Calculated properties

RhCl(PF₃)₂* + Si* → Rh(PF₃)₂* + SiCl* on Rh(111) / RPBE//rev-vdW-DF2 (remark: the saddle is only one stage's, and another may be higher; DFT didn't follow the whole path) / activation barrier from the separately adsorbed reactants: 0.21 eV
reaction TiCl4* + Si* → TiCl3* + SiCl* on Si-terminated TiSi(210) (axes b < c < a) / r2SCAN+rVV10//rev-vdW-DF2 (remark: the same calculation in rev-vdW-DF2 missed its lab check; a lower minimum lies just before the saddle) / activation barrier from the separately adsorbed reactants: 0.91 eV
TiI₄* + AlCl₂* -> AlCl₂I* + TiI₃* on γ-TiAl(110) with Al termination / RPBE//rev-vdW-DF2 (remark: may include the slab's own magnetism; an adsorbed state has a lower form, perhaps behind a barrier; DFT didn't follow the whole path) / activation barrier from the separately adsorbed reactants: 0.28 eV
CH₂CHCHCHCHCHCC* + O* → CHCHCHCHCHCHCC* + OH* on Cu(111) / RPBE//rev-vdW-DF2 / activation barrier from the separately adsorbed reactants: 1.27 eV
reaction Ir(EtCp)(chd)* + O* → Ir(cyclo[CH2CHCHCHCHCH])(EtCp)* + OH* on Ir(111) precovered with 7.4 O per nm², 1.61 nm² cell, chd: 1,3-cyclohexadiene / r2SCAN+rVV10//rev-vdW-DF2 (remark: the same calculation in rev-vdW-DF2 missed its lab check on clean surfaces' barriers; includes a transfer of charge that depends on the cell, and is probably overstated; an adsorbed state may be short-lived; the barrier may be too high, as the path starts above the reactants' lowest state) / activation barrier from the separately adsorbed reactants: 1.06 eV
reaction Co(Me-amd)2* + O* → Co(CH3NC(CH3)NCH2)(Me-amd)* + OH* on Co(0001), Me-amd: N,N'-dimethylacetamidinate / r2SCAN+rVV10//rev-vdW-DF2 (remark: the same calculation in rev-vdW-DF2 missed its lab check; its magnetic state may differ from rev-vdW-DF2's) / activation barrier from the separately adsorbed reactants: 1.00 eV
HCOOH* + Br* → HCOO* + HBr* on Mo(110) / RPBE//rev-vdW-DF2 / activation barrier from the separately adsorbed reactants: 1.47 eV
MoO₂Br₂* + SiCl₃* → MoO₂Br* + SiBrCl₃* on tetragonal MoSi₂(112) (Si termination) / r2SCAN+rVV10//rev-vdW-DF2 (remark: the same calculation in rev-vdW-DF2 missed its lab check; further bonds break past the saddle) / activation barrier from the separately adsorbed reactants: 0.95 eV
reaction Rh(acac)3* + H* → Rh(acac)2* + Hacac* on Al/Rh-terminated RhAl(110), Hacac: acetylacetone (enol), acac: acetylacetonate / RPBE//rev-vdW-DF2 (remark: a lower path, on which other bonds change too, may exist; only an estimate, as no saddle converged) / activation barrier from the separately adsorbed reactants: 0.91 eV
Al(C₂H₅)₂* + TiI₄* -> Al(C₂H₅)₂I* + TiI₃* on Al-terminated Al₃Ti (110) / rev-vdW-DF2 (remark: this method missed its lab check; the saddle is only one stage's, and another may be higher; DFT didn't follow the whole path) / activation barrier from the separately adsorbed reactants: 0.21 eV
reaction H2* + F* → HF* + H* on Si-terminated C49-TiSi2(021) (axes a < c < b) / r2SCAN+rVV10//rev-vdW-DF2 (remark: the same calculation in rev-vdW-DF2 missed its lab check) / activation barrier from the separately adsorbed reactants: 1.22 eV
the reaction Si3H8* + Cl* → SiH3SiH2SiH2* + HCl* on Si-terminated tetragonal WSi2(112) / RPBE//rev-vdW-DF2 / activation barrier from the separately adsorbed reactants: 1.65 eV
reaction dmap* + O* → CH3N(CH2)CH2CH(CH3)O* + OH* on Ni(111), dmap: 1-dimethylamino-2-propoxide / RPBE//rev-vdW-DF2 / activation barrier from the separately adsorbed reactants: 1.68 eV
Ru(CH₂CHCHCH₂)* + O* → Ru(CH₂CHCHCH)* + OH* on Ru(0001) / r2SCAN+rVV10//rev-vdW-DF2 (remark: the same calculation in rev-vdW-DF2 missed its lab check) / activation barrier from the separately adsorbed reactants: 1.64 eV
MoCl₄(a) + H(a) → MoCl₃(a) + HCl(a) on Mo₃Si(110) (Si-terminated) / optB88-vdW//rev-vdW-DF2 (remark: the same calculation in rev-vdW-DF2 missed its lab check; the saddle is only one stage's, and another may be higher; DFT didn't follow the whole path) / activation barrier from the separately adsorbed reactants: 0.99 eV
reaction CoCl₂* + SiH₃* → CoCl* + SiH₃Cl* on the Co/Si-terminated CoSi(100) surface / optB88-vdW//rev-vdW-DF2 (remark: the same calculation in rev-vdW-DF2 missed its lab check) / activation barrier from the separately adsorbed reactants: 0.82 eV